DFT results

At the WC level, tetragonal RbIn₂ClBr₂ (I4/mmm) (with the lattice vectors of KIn₂ClBr₂) shows a calculated direct band gap of 1.585 eV. According to GGA-PBEsol, trigonal Sc₂InN₃ (P3̄m1) (uniaxial strain ε = -0.5% along [0001]) has a calculated direct band gap of 2.087 eV. At the HSE level, orthorhombic In₂Al₂As₃Bi (Pmm2) shows a calculated direct band gap of 0.320 eV. At the r²SCAN level, tetragonal CdHgZn₂S₄ (P4̄2m) (under +5.4% shear between [110] and [001]) shows a calculated direct band gap of 1.320 eV.